Crystal	Space group	Case	Theory	Remark	Result	experiment
Ti3Pd5	P4/mmm	Cd substituting for Ti (next to 9 Pd and 5 Ti), 16.7% Cd	PBEsol	-	near-Fermi-level density of states (DOS, window half-width ≈ 0.4 eV) 0.689 states/eV per atom	-
orthorhombic Ti<sub>6</sub>CO<sub>2</sub> (001)	Pnnm	17.8 Å thick film	r2SCAN	-	computed energy band gap 0.0 eV	-
cubic VIrAl<sub>2</sub> (110)	Fm-3m	6.4 Å thick film	PBEsol	-	surface energy σ 2.1 J/m2	-
orthorhombic MgCdZnTe<sub>3</sub> (010)	Imm2	11.2 Å thick film	mTASK	-	E<sub>vac</sub> − E<sub>VBM</sub> 5.6 eV	-
monoclinic KFeAgF<sub>6</sub> (100)	C2	8.8 Å thick film	HSE06	-	computed energy band gap 2.3 eV	-
hexagonal PdCu<sub>3</sub>Ga<sub>3</sub> (0001)	P6<sub>3</sub>/m	10.4 Å thick film	LDA (VWN)	doubtful: it includes the strain energy of another functional's geometry	surface energy σ 1.3 J/m2	-
hexagonal Au<sub>3</sub>Ag<sub>2</sub>Bi<sub>3</sub>	P6<sub>3</sub>/mcm	Cd-for-Ag substitution (Cd<sub>Ag</sub>), 1 out of 8	PET-OMAD-S (machine-learned potential)	-	substitutional energy -0.3 eV	-
cubic Mg<sub>2</sub>Sc<sub>6</sub>O	Fm-3m	Ca-for-Mg substitution (Ca<sub>Mg</sub>), 1 out of 8	HSE06	-	near-Fermi-level density of states (DOS, window half-width ≈ 0.4 eV) 0.759 states/eV per atom	-
monoclinic Au<sub>4</sub>Ag<sub>3</sub>Sn<sub>2</sub> (110)	C2/m	7.7 Å thick film	HSE06	doubtful: it includes the strain energy of another functional's geometry	surface energy σ 0.7 J/m2	-
LaIBr	P21/m	-	r2SCAN+D3(BJ)-ATM	-	volume per atom 37 Å³ per atom	-
infinite-layer CaFeO<sub>2</sub>	P4/mmm	-	AM05	doubtful: it includes the strain energy of another functional's geometry	E<sub>mix</sub> (ref. CaO and FeO, both Fm-3m) 134.5 meV atom⁻¹	-
trigonal InB<sub>2</sub>P<sub>2</sub>As	P3m1	-	r2SCAN	-	volume per atom 17 Å³ per atom	-
CsKZn2As2	P-3m1	-	PET-MAD-S 1.6 (machine-learned potential)	-	incompressibility 35 GPa	-
rhombohedral Sc<sub>2</sub>ZrN<sub>2</sub> (11-20)	R-3m	8.0 Å thick film	HSEsol	-	computed energy band gap 0.0 eV	-
tetragonal LaRhC<sub>2</sub>	P4<sub>1</sub>	neutral missing La atom (v<sub>La</sub>), 32-atom host supercell	HSE06	-	computed HOMO-LUMO gap 0.000 eV	-
trigonal ScPd<sub>2</sub>In<sub>2</sub> (0001)	P-3m1	16.4 Å thick film	MS-PBEl	-	near-Fermi-level density of states (DOS, window half-width ≈ 0.2 eV) 0.367 states/eV per atom	-
monoclinic HfSi<sub>2</sub>	C2/c	Sn-for-Si substitution (Sn<sub>Si</sub>) (next to 4 Hf and 4 Si), 1 out of 20	vdW-DF2	doubtful: it includes the strain energy of another functional's geometry	substitutional energy 1.0 eV	-
cubic ZrS<sub>2</sub> (001)	Fd-3m	10.3 Å thick film	r2SCAN+SOC	-	computed energy band gap 1.0 eV	bulk ZrS2 (P-3m1): band gap 1.82 eV
TiV<sub>2</sub>	-	(10-10)-oriented slab, thickness ≈ 13 Å, Nb substituted for the outermost V	PBEsol	-	workfunction 4.0 eV	-
hexagonal Mg<sub>7</sub>Ga<sub>4</sub>	P-6m2	neutral missing Ga atom (v<sub>Ga</sub>) (10-fold site), Mg-rich environment, 33 atoms per supercell	r2SCAN	-	formation enthalpy 0.6 eV	-
Sr2SiF8	C2/m	-	HSE06	-	computed energy band gap 8.9 eV	-
orthorhombic ordered TiW<sub>0.5</sub>Mo<sub>0.5</sub>S<sub>4</sub>	Imm2	neutral H interstitial defect (H<sub>i</sub>), 24-atom host supercell	GFN1-xTB (tight binding)	doubtful: the average over energy may be far from the value at the Fermi level itself, and can even change the other way	near-Fermi-level density of states (DOS, window half-width ≈ 0.4 eV) 0.477 states/eV per atom	-
K2AgVSe4	Fddd	-	HISS	-	computed minimum direct band gap 2.352 eV	-
orthorhombic TaWSe<sub>4</sub>	Pmma	neutral W-on-Se antisite defect (W<sub>Se</sub>) (next to 2 Ta and 1 W), 24-atom host supercell	rVV10	-	near-Fermi-level density of states (DOS, window half-width ≈ 0.4 eV) 0.361 states/eV per atom	-